Calculated properties

compound & symmetry & system & theory & result \\
\hline
Ba4P2O & Cmce & - & HSE06 with spin–orbit coupling & intrinsic thermopower at 900 K -526 μV K⁻¹ \\
In2BiTe & R-3m & - & PBEsol with spin–orbit coupling & resistivity at 300 K with current parallel to a 33 μΩ-cm; electrical resistivity along the c axis at 300 K 26 μΩ-cm \\
γ-P3N5 & Imm2 & at 300 K & r2SCAN & cutoff frequency for 50% of the phonon heat transport in 100 nm grains 259 cm⁻¹; cutoff frequency for 90% of the phonon heat transport in 100 nm grains 477 cm⁻¹ \\
Sc2Rh3In & P-3m1 & - & r2SCAN & Drude plasma frequency 2.2 eV; rms Fermi velocity √⟨v_F²⟩ 0.40 ×10⁶ m/s; ω_log 17 meV; root-mean-square phonon energy ħω_2 weighted by electron–phonon coupling 21 meV; λ⟨ω²⟩ 31 meV²; median phonon energy weighted by α²F(ω)/ω 18 meV \\